At the HSE06+SOC level, AlAs0.875P0.125/In0.4375Al0.5625P on GaAs(001) shows an electron barrier from the first layer into the second of 0.078 eV.
According to HSE06+SOC, the Ge0.5Si0.5–Sn0.125Ge0.875 heterointerface, pseudomorphic on Ge(001) (remark: the electron barrier from the first layer into the second missed its lab check) has an electron barrier from the first layer into the second of 0.291 eV and a calculated second layer's gap of 0.461 eV.
At the HSE06+SOC level, In0.375Al0.5625Ga0.0625N/In0.375Al0.1875Ga0.4375N on ZnO(0001) (remark: the electron barrier from the first layer into the second missed its lab check) shows an electron barrier from the first layer into the second of -0.348 eV.
According to HSE06+SOC, In0.4375Al0.5625P/In0.125Al0.875As on AlAs(001) has an electron barrier from the first layer into the second of 0.024 eV.
According to HSE06+SOC, the gallium antimonide–In0.0625Al0.9375As0.0625P0.1875Sb0.75 heterointerface, pseudomorphic on GaSb(001) (remark: the electron barrier from the first layer into the second and hole barrier from the first layer into the second missed their lab checks) has an electron barrier from the first layer into the second of 0.240 eV.
According to HSE06+SOC, Al0.3125Ga0.6875As0.25Sb0.75/Al0.75Ga0.25Sb on InP0.625Sb0.375(001) has an electron barrier from the first layer into the second of 0.453 eV.
At the HSE06+SOC level, the In0.0625Ga0.9375As0.4375Sb0.5625–In0.8125Ga0.1875As0.3125Sb0.6875 heterointerface, pseudomorphic on GaSb(001) shows an electron barrier from the first layer into the second of -0.014 eV, a calculated first layer's gap of 0.249 eV and a calculated second layer's gap of 0.089 eV.
According to HSE06+SOC, Al0.625Ga0.375As/In0.1875Al0.8125As0.4375P0.5625 on GaAs(001) has an electron barrier from the first layer into the second of -0.248 eV.